{"compound": "Au5Cr2Si", "space_group": "Pbam, orthorhombic", "method": "optB86b-vdW", "remark": "not the ground state", "density of states N(E) averaged over approximately EF ± 0.4 eV [states/eV per atom]": 0.470, "electron spin polarization in an energy window around EF [%]": 1.42, "maximum local spin moment [μB]": 3.452}
{"compound": "C18H8N4Te2", "space_group": "C2/m, monoclinic", "system": "+2% biaxial strain in the (001) plane, other dimensions held", "method": "r2SCAN+D3(BJ)", "average nearest-neighbor distance [Å]": 1.273, "shortest center-to-vertex distance in the N coordination polyhedron [Å]": 1.303, "maximum first-shell bond length around nitrogen [Å]": 1.364}
{"compound": "RaSb2O6", "space_group": "P-31m", "method": "r²SCAN", "remark": "doubtful", "mh* (harmonic average over directions) [m₀]": 1.940}
{"compound": "Zn4Be3S5Se2", "space_group": "R3m, rhombohedral", "method": "MACE-MPA-0 (machine-learned potential)", "mean atomic volume [Å3/atom]": 18.7}